BaCr2Te4 (space group Pmmn) by DFT-r2SCAN => D_calc 5.44 g/cc, energy relative to competing phases 29 meV atom⁻¹, cohesion energy 3.49 eV per atom
NbFeCo (space group Imma) by DFT-r2SCAN => D_calc 8.54 g/cc, cohesion energy 5.33 eV per atom, total DOS at the Fermi energy 0.818 per eV per atom
SrTaCu2As3 (space group R3m) by DFT-r2SCAN => D_calc 7.51 g/cc, energy relative to competing phases 192 meV atom⁻¹, cohesion energy 4.18 eV per atom, total DOS at the Fermi energy 0.62 per eV per atom
Sb4As2Te3 (space group P-6m2) by r2SCAN+rVV10 => D_calc 5.90 g/cc, energy relative to competing phases 79 meV atom⁻¹, cohesion energy 2.75 eV per atom, total DOS at the Fermi energy 0.09 per eV per atom
TmB13C (space group Ima2) by DFT-r2SCAN => D_calc 4.59 g/cc
HfAgSn2 (space group P4/mmm) by DFT-r2SCAN => D_calc 9.21 g/cc, energy relative to competing phases 134 meV atom⁻¹, cohesion energy 4.00 eV per atom, total DOS at the Fermi energy 0.36 per eV per atom
LaNbSe4 (space group P-1) by r2SCAN+rVV10 => D_calc 6.40 g/cc, energy relative to competing phases 71 meV atom⁻¹, cohesion energy 5.09 eV per atom, total DOS at the Fermi energy 0.27 per eV per atom
TiMoO4F2 (space group P2_1/m) by r2SCAN+rVV10 => D_calc 4.27 g/cc, energy relative to competing phases 34 meV atom⁻¹, cohesion energy 5.82 eV per atom
SrCaS2 (space group I41/amd) by DFT-r2SCAN => D_calc 3.13 g/cc, energy relative to competing phases 21 meV atom⁻¹, cohesion energy 4.89 eV per atom
Ca2Ge (space group Fm-3m) by DFT-r2SCAN => D_calc 2.75 g/cc, cohesion energy 3.41 eV per atom
AlSeF7 (space group P3) by DFT-r2SCAN => D_calc 2.79 g/cc, energy relative to competing phases 94 meV atom⁻¹, cohesion energy 3.99 eV per atom
YCu3Sb3 (space group P6_3/mmc) by r2SCAN+rVV10 => D_calc 6.98 g/cc, energy relative to competing phases 177 meV atom⁻¹, cohesion energy 3.82 eV per atom, total DOS at the Fermi energy 0.31 per eV per atom
FePO4 (space group I41md) by r2SCAN+U => D_calc 4.63 g/cc [experiment: FePO4 (α, trigonal, P3121): density = 3.02 g/cm³]
Sr2Mg3S5 (space group R-3m) by DFT-r2SCAN => D_calc 3.18 g/cc, energy relative to competing phases 80 meV atom⁻¹, cohesion energy 4.26 eV per atom
CdAl3Sb5 (space group P2_1) by r2SCAN+rVV10 => D_calc 4.74 g/cc, energy relative to competing phases 17 meV atom⁻¹, cohesion energy 3.11 eV per atom
GeReS3 (space group P1) by vdW-DF-cx => D_calc 5.81 g/cc, energy relative to competing phases 46 meV atom⁻¹
MnAuF3 (space group P1) by r2SCAN+U => D_calc 7.23 g/cc, energy relative to competing phases 43 meV atom⁻¹, total DOS at the Fermi energy 0.07 per eV per atom
β1-trinickel silicide, spin-restricted by DFT-r2SCAN => D_calc 8.15 g/cc, cohesion energy 5.09 eV per atom, total DOS at the Fermi energy 0.508 per eV per atom [experiment: Ni3Si (cubic, Pm-3m): density = 7.9 g/cm³]
GdBrCl (space group P6_3mc) by r2SCAN+rVV10 => D_calc 5.43 g/cc, energy relative to competing phases 4 meV atom⁻¹, cohesion energy 4.56 eV per atom
Ru2IrO5 (space group Pmn2_1) by DFT-r2SCAN => D_calc 9.10 g/cc, energy relative to competing phases 64 meV atom⁻¹, cohesion energy 5.25 eV per atom, total DOS at the Fermi energy 0.40 per eV per atom
MgGe2Se5 (space group Cc) by r2SCAN+rVV10 => D_calc 4.23 g/cc, energy relative to competing phases 157 meV atom⁻¹, cohesion energy 3.38 eV per atom
Ni2TeS2 (space group P3) by r2SCAN+rVV10 => D_calc 5.92 g/cc, energy relative to competing phases 65 meV atom⁻¹, cohesion energy 4.06 eV per atom, total DOS at the Fermi energy 0.48 per eV per atom
Mg2(SO4)S (space group I-42d) by r2SCAN+rVV10 => D_calc 2.26 g/cc, energy relative to competing phases 158 meV atom⁻¹, cohesion energy 4.59 eV per atom
Mn2NF (space group P-3m1) by DFT-r2SCAN => D_calc 4.47 g/cc, energy relative to competing phases 251 meV atom⁻¹, cohesion energy 4.23 eV per atom, total DOS at the Fermi energy 0.35 per eV per atom
GaZr2MoN5 (space group P1), spin-restricted by DFT-r2SCAN => D_calc 6.28 g/cc, cohesion energy 6.05 eV per atom
Co2NbSi (space group P63/mmc) by DFT-r2SCAN => D_calc 7.91 g/cc, energy relative to competing phases 86 meV atom⁻¹, cohesion energy 5.57 eV per atom, total DOS at the Fermi energy 0.66 per eV per atom
PtSb2S4 (space group P2_1/c) by r2SCAN+rVV10 => D_calc 5.74 g/cc, energy relative to competing phases 12 meV atom⁻¹, cohesion energy 3.80 eV per atom
Sr2YFe3O8 (space group P4/mmm) by DFT-r2SCAN => D_calc 5.38 g/cc, energy relative to competing phases -12 meV atom⁻¹, cohesion energy 5.72 eV per atom
CaTiP2O6 (space group P-3m1) by r2SCAN+U => D_calc 2.81 g/cc, energy relative to competing phases 334 meV atom⁻¹
Li3In3Sn5 (space group P6_3mc) by r2SCAN+rVV10 => D_calc 5.46 g/cc, energy relative to competing phases 37 meV atom⁻¹, cohesion energy 2.92 eV per atom, total DOS at the Fermi energy 0.07 per eV per atom
NaNiPO4 (space group Cc) by r2SCAN+U => D_calc 3.83 g/cc
MgAl2Se4 (space group R-3m) by DFT-r2SCAN => D_calc 3.79 g/cc, energy relative to competing phases 29 meV atom⁻¹, cohesion energy 3.85 eV per atom